film of LaRu2(110) on YF3(010) / r2SCAN+rVV10 (remark: this method failed a lab check: work of separation) / work of separation per unit area 0.77 J m⁻²
Pd(111) on AlN(10−10) (wurtzite structure) / r2SCAN+rVV10 (remark: this method failed its lab check) / interface separation energy 2.64 J m⁻² / min(W_sep, 2γ_metal) 2.64 J m⁻² / Young's contact angle 67 degrees
film of Au(110) on SrCuAs(10-10) / r2SCAN+rVV10 (remark: this method failed a lab check: work of separation) / work of separation per unit area 1.86 J m⁻²
Pm-3n Nb3Au(100) on Fd-3m ZrW2(100) / r2SCAN+rVV10 / work of separation per unit area 6.39 J m⁻² / shortest nearest-neighbor distance across the interface 2.75 Å / Φ(Nb3Au) − Φ(ZrW2) -0.19 eV
Pm-3n Mo3Si(100) on Fm-3m CaTe(100) / r2SCAN+rVV10 (remark: this method failed a lab check: work of separation) / work of separation per unit area 1.19 J m⁻²
film of Sb2S3(100) on InSb(110) / r2SCAN+rVV10 / work of separation per unit area 0.21 J m⁻² / shortest nearest-neighbor distance across the interface 2.52 Å / interface dipole 0.22 eV
film of CaTe(100) on tetragonal BaTiO3(100) / r2SCAN+rVV10 / work of separation per unit area 0.66 J m⁻² / shortest nearest-neighbor distance across the interface 2.39 Å / interface dipole 0.33 eV
film of Ba3W2O9(11-23) on Sc2Si2O7(110) / r2SCAN+rVV10 / work of separation per unit area 1.03 J m⁻² / shortest nearest-neighbor distance across the interface 1.98 Å / interface dipole -0.81 eV
P6/mmm LaGa2(10-12) on Fd-3m CoCr2O4(100) / r2SCAN+rVV10 (remark: this method failed a lab check: work of separation) / work of separation per unit area 2.68 J m⁻²
film of SrHCl(001) on SrBi2Ta2O9(100) / r2SCAN+rVV10 / work of separation per unit area 0.54 J m⁻² / shortest nearest-neighbor distance across the interface 2.84 Å / interface dipole -0.45 eV
La(111) on a C49-type TiSi2(111) substrate / r2SCAN+rVV10 (remark: this method failed its lab check) / interface separation energy 2.82 J m⁻² / min(W_sep, 2γ_metal) 1.70 J m⁻² / Young's contact angle 0 degrees
film of Au(111) on ZrH2(101) / r2SCAN+rVV10 / work of separation per unit area 2.33 J m⁻² / shortest nearest-neighbor distance across the interface 2.44 Å / Φ(Au) − Φ(ZrH2) 1.40 eV
film of PtGe(101) on Ca3PN(110) / r2SCAN+rVV10 (remark: this method failed a lab check: work of separation) / work of separation per unit area 1.80 J m⁻²
F-43m ZnS(100) on P-31m PbSb2O6(10-12) / r2SCAN+rVV10 / work of separation per unit area 1.36 J m⁻² / shortest nearest-neighbor distance across the interface 1.91 Å / interface dipole -0.32 eV
film of Ru(10-10) on PbS(100) / r2SCAN+rVV10 (remark: this method failed a lab check: work of separation) / work of separation per unit area 2.44 J m⁻²
film of ZrSi2(001) on TiSi(110) / r2SCAN+rVV10 / work of separation per unit area 2.26 J m⁻² / shortest nearest-neighbor distance across the interface 2.34 Å / Φ(ZrSi2) − Φ(TiSi) 0.32 eV
P21/c La2Si2O7(001) on I-42d CaGeN2(101) / r2SCAN+rVV10 / work of separation per unit area 2.40 J m⁻² / shortest nearest-neighbor distance across the interface 1.91 Å / interface dipole 0.46 eV
film of PtCoO2(0001) on TaO2(100) / r2SCAN+rVV10 / work of separation per unit area 3.86 J m⁻² / shortest nearest-neighbor distance across the interface 2.04 Å / Φ(PtCoO2) − Φ(TaO2) 0.80 eV
film of Sr3Sn2O7(100) on BaSrTi2O6(110) [perovskite (100)] / r2SCAN+rVV10 / work of separation per unit area 3.00 J m⁻² / shortest nearest-neighbor distance across the interface 1.94 Å / interface dipole -2.70 eV
Pb(111) on TiO2(101) (rutile structure) / r2SCAN+rVV10 (remark: this method failed a lab check: a work of adhesion's change between two substrates) / interface separation energy 0.46 J m⁻² / min(W_sep, 2γ_metal) 0.46 J m⁻² / Young's contact angle 91 degrees
I4/mcm Mo5Si3(100) on P42/mmc PtS(101) / r2SCAN+rVV10 (remark: this method failed a lab check: work of separation) / work of separation per unit area 2.58 J m⁻²
film of Pt2Si(101) on AlP(110) / r2SCAN+rVV10 (remark: this method failed a lab check: work of separation) / work of separation per unit area 1.72 J m⁻²
film of RuAl(111) on TaGe2(0001) / r2SCAN+rVV10 / work of separation per unit area 4.54 J m⁻² / shortest nearest-neighbor distance across the interface 2.37 Å / Φ(RuAl) − Φ(TaGe2) 0.11 eV
film of ScNi2(110) on Si(110) / r2SCAN+rVV10 (remark: this method failed a lab check: work of separation) / work of separation per unit area 4.13 J m⁻²